Calculated properties

[rev-vdW-DF2] the transition state for diffusion of B into the Co/Si-terminated CoSi2(110) surface, 1.2 B atoms/nm², between its most stable site up to 2.15 Å deep and that 2.15 to 4.3 Å deep (remark: the saddle leads to a state with a displaced host atom): z(B) − z(top atoms of clean surface) = -2.07 Å, shortest B–Si distance = 1.95 Å, shortest B–Co distance = 1.97 Å, net charge on boron (Bader partitioning) = -0.69 e